DFT results

Within r2SCAN, Hf5CrSb2 in I4/mcm is found to have a mass per unit volume of 11.84 g cm⁻³, an energy relative to competing phases of 16 meV per atom, a cohesive energy of 5.45 eV atom⁻¹ and an electronic DOS g(E_F) of 0.60 per eV per atom. MnSnO4 in I4_1md was studied in r2SCAN, where its mass per unit volume equals 6.17 g cm⁻³, its energy relative to competing phases equals 69 meV per atom and its cohesive energy equals 4.85 eV atom⁻¹. Within HSE06, LaTmO3 in Pnma is found to have a ΔH_f of -3.65 eV atom⁻¹. skippenite (Bi2TeSe2) in R-3m was studied in r2SCAN+rVV10, where its ΔH_f equals -0.35 eV atom⁻¹. Experiment gives it a formation enthalpy of -128 kJ/mol, or -0.265 eV/atom. Within r2SCAN+rVV10, GaSbTe in Pnma is found to have a ΔH_f of -0.26 eV atom⁻¹. GdTe2 in Immm was studied in r2SCAN (remark: the magnetic order is undecided), where its net magnetic moment μ equals 0.00 μB/atom. Within Boltzmann equation in r2SCAN, Pr2SeS2 in P-3m1 is found to have a r2SCAN BTE coherent share of κ_lat at 300 K of 4.95 %, a κ_L,max/κ_L,min at 300 K (r2SCAN, BTE) of 1.21, a lattice thermal conductivity along the least conductive direction at 300 K (BTE, r2SCAN) of 1.93 W/(m K), an average phonon linewidth-to-frequency ratio at 300 K from the Boltzmann transport equation with r2SCAN of 2.96 % and an average lattice thermal conductivity at 300 K (r2SCAN) of 2.07 W/(m K). Within r2SCAN, ordered Mg0.8Cd0.2Te in R3m is found to have a rigidity modulus of 14 GPa and a Young's modulus (Y) of 37 GPa. Mn3Ga4 in C2/m was studied in r2SCAN+DMFT at 600 K with a fixed double counting, paramagnetic, with an assumed rate for phonons, where its DMFT resistivity at 600 K equals 181 micro-ohm cm and its Seebeck coefficient S at T = 600 K from dynamical mean-field theory equals -1 μV K⁻¹. Within r2SCAN, Nb3Se2 in I4/mmm is found to have an electrical resistivity due to phonon scattering at 300 K in the direction of highest conductivity, calculated with r²SCAN of 18.95 micro-ohm cm. Pd3PtIn4 in Im-3m was studied in r2SCAN, where its cell volume per atom equals 17.5 A^3/atom. Ruddlesden-Popper Ba2SnO4 was studied in strained cells' stresses (r2SCAN), where its input longitudinal modulus for the AMSET calculation equals 185 GPa. SrGeO3 in P-1 was studied in r2SCAN, of the electrons alone, at long wavelengths, where its refractive index anisotropy (Δn) equals 0.034 and its optical refractive index equals 1.733. Within r2SCAN, ordered Ta0.3Nb0.7 in C2/m is found to have a mass per unit volume of 10.99 g cm⁻³, an energy relative to competing phases of 5 meV per atom, a cohesive energy of 6.89 eV atom⁻¹ and an electronic DOS g(E_F) of 1.33 per eV per atom. Ba5Ag2Bi in I4/mcm was studied in r2SCAN, where its cell volume per atom equals 41.3 A^3/atom. Cd3BeTe4 in P-43m was studied in r2SCAN+rVV10, where its calculated E_g equals 1.71 eV. Within r2SCAN+rVV10, InGeTe3 in R-3 is found to have a mean refractive index change per unit pressure of 146.14 10⁻³ per GPa, a maximum stress-optic constant C of 208.49 per TPa, a highest AO figure of merit for longitudinal acoustic waves of 4488 10⁻¹⁵ s³/kg and a highest value of the Brillouin figure n⁷p²/(ρv) of 12099.7 10⁻⁹ m² s/kg. Zr3Ta2C5 in R-3m was studied in r2SCAN, where its cell volume per atom equals 12.2 A^3/atom. Ba2CdAsP in Cmc2_1 was studied in HSEsol, where its ΔH_f equals -1.07 eV atom⁻¹. Within AMSET without the carriers' screening of phonons (r2SCAN's bands fitted to HSE06's, with spin-orbit coupling), pyrite-type CdSe2 is found to have a polar optical phonon (POP) fraction of intrinsic electron scattering at 300 K of 96 %, an n-type power factor anisotropy at 300 K (AMSET, best-axis peak over worst-axis value at the same doping) of 1.0, an AMSET-calculated best-axis power factor (PF) at 300 K, maximized over electron concentration of 11.9 μW/(cm K²), a σ (AMSET, n_e = 10¹⁹ cm⁻³, T = 300 K) of 47 S/cm and a μ_e (n = 10¹⁹ cm⁻³, 300 K, AMSET) of 29 cm²/(V s). ordered Mg0.5Zn0.5O in Pmc2_1 was studied in r2SCAN, Reuss's bound at 300 K, where its Reuss bulk modulus K_R at 300 K (r2SCAN) equals 132.0 GPa. Within r2SCAN, alpha-GaGeTe is found to have a r2SCAN electronic dielectric constant of 10.28. Rb2AgLuF6 in P2_1/c was studied in HSE06 (remark: without LO-TO splitting), where its top zone-centre optical mode equals 487 1/cm. Within r2SCAN, MnCuSb2(10-10) surface in P-3m1 is found to have an E_vac − E_F of 4.59 eV. LiBaSbS3 in Pbam was studied in HSE06, where its calculated E_g^dir equals 2.84 eV and its calculated E_g^SOC equals 2.75 eV. Na3AlAs2 in Ibam was studied in r2SCAN, where its calculated E_g equals 1.50 eV. Within r2SCAN+rVV10, AgMg2GaS4 in I-42m is found to have a largest eigenvalue of κ_lat (r2SCAN, phonon BTE, T = 300 K) of 3.63 W/(m K). Ca2Pt6As3(10-10) surface in P-62m was studied in r2SCAN, where its surface formation energy equals 0.89 J m-2. orthorhombic Sr2Ge in Pnma was studied in r2SCAN, where its mass per unit volume equals 4.08 g cm⁻³, its energy relative to competing phases equals -59 meV per atom and its cohesive energy equals 3.14 eV atom⁻¹. KNbSe2 in P6_3/mmc (temperature: 300) was studied in HSE06, where its κ_L along the highest-κ_L direction (BTE, HSE06, 300 K) equals 10.39 W/(m K), its HSE06-BTE average κ_lat at 300 K with no isotope scattering equals 8.44 W/(m K), its relative contribution of four-phonon processes to the scattering of heat-carrying modes at 300 K, from the Boltzmann transport equation with HSE06 equals 7.7 %, its thermal-conductivity-weighted median phonon mean free path at 300 K from HSE06 BTE calculations equals 23.6 nm, its phonon thermal conductivity along a at 300 K from the BTE with HSE06 force constants equals 10.39 W/(m K) and its κ_ph,b (300 K, HSE06 BTE) equals 10.39 W/(m K). Within r2SCAN, ZrMn6Sn6 in P6/mmm is found to have a ratio of the second-largest to the largest principal plasma energy of 1, a flat-surface absorptance averaged over the solar spectrum of 42 %, a light transmittance τ_v of a layer of thickness 200 nm under daylight illumination of 0.00 %, a plasmonic quality factor −ε_1/ε_2 at 555 nm of 0.00, a reflectance R at λ = 555 nm of 55 % and an absolute reflectance anisotropy between polarizations at 555 nm of 1 points. Rb2Mo3O10 in C2/c was studied in r2SCANh, where its high-frequency dielectric constant ε_∞ equals 2.96, its frequency of the lowest Γ-point optical mode equals 37 1/cm and its maximum phonon frequency ω_max at Γ (with NAC) equals 1010 1/cm.